Computed values

Task: estimate the r²SCAN on rescaled PBEsol geometries result for brittle cleavage along a (0001) sheet of Mo solutes occupying Co lattice sites in Co (cobalt) (#194) (Mo areal density 4.78 nm⁻², i.e. 1 per 4 in-plane primitive cells, uncharged cell, interlayer spacing 1.98 Å at the cut) (remark: not checked against measurements).
Answer: rigid ΔW_sep per Mo atom (doped minus pure crystal) 0.01 eV, rigid-block cohesive strength estimated at the separation of maximum traction in PBEsol 33.6 GPa and relative shift of the maximum traction from the pure-crystal value, estimated at the opening of maximum traction in PBEsol -3.3 %